Calculated properties

formula & space group & method & remark & mixing enthalpy with respect to P4/mmm Ta$_2$NbRu and P4/mmm V$_2$NbRu [meV/atom] \\
\hline
TaVNbRu & Imma, No. 74 & DFT-LDA & doubtful: it includes the strain energy of another functional's geometry & 38.17 \\